Calculated properties

Formula  Space group  Case  Method  Remark  Result  lab value
Bi3SrBaK3S8  R-3m  -  r²SCAN  -  ε_elec from r2SCAN 6.13  -
BaBr2F8 (barium tetrafluorobromate)  I-4  (001) surface  r²SCAN  -  γ_surf 0.30 J/m²  -
ordered ZnIn0.5Al1.5Se4  C2  -  r²SCAN+rVV10  -  volume per atom 24.4 Å^3/atom  -
Ag5Al  P-62m  -  r²SCAN  -  E_form -0.03 eV atom⁻¹  -
Ga4Zn4BaCs2Sb8O32  P-4  face: (1 2 2)  r²SCAN  with most of the surface rearranged  weighted surface energy γ̄ (Wulff shape) 0.49 J/m²; Wulff area ratio A_{hkl}/A_total for the dominant form 82 %; flatness of the equilibrium crystal shape 1; elongation of the equilibrium crystal habit 3.08; equilibrium crystal shape (ECS) sphericity Ψ 0.75; E_form (5 nm NP) -1.723 eV atom⁻¹  -
Cu6Ni8Co  P-3m1  -  r²SCAN  the magnetic order is undecided  net magnetization 0.51 Bohr magnetons per atom  -
Ni2SiP  Pnma  -  r²SCAN  -  E_form -0.42 eV atom⁻¹  -
Al4OsSr(001) surface  Pmma  -  r²SCAN  -  vacuum work function 2.58 eV  -
Cd2HgTe3  Cmc21  -  r²SCAN+rVV10  -  volume per atom 34.7 Å^3/atom  -
NiPt2Sn3  P63/mmc  -  r²SCAN  -  E_form -0.49 eV atom⁻¹  -
CoAl2O4 (cobalt aluminate)  P4122  -  r²SCAN+U+rVV10  -  E_form -2.77 eV atom⁻¹  CoAl2O4 (Fd-3m): formation enthalpy -1948.9 kJ/mol (298 K)
W8O25(210) surface  P-4  -  r²SCAN  -  γ_surf 0.63 J/m²  -
SnAlGaMgN4  P-421c  -  r²SCAN  -  calculated density 4.98 g/cm³; ΔE vs. competing phases 85 meV atom⁻¹; cohesive energy (E_coh) 4.56 eV atom⁻¹  -
Ga4CuLi2(103) surface  P4/mmm  -  r²SCAN  -  vacuum work function 4.09 eV  -
Bi4GaGe4O18As  P-1  -  r²SCANh  -  calculated Eg 2.82 eV  -
BaCaH4  P4/nmm  -  a fit to the RPA's screening (on r²SCAN's bands)  -  range-separation parameter μ 1.21 Å⁻¹  -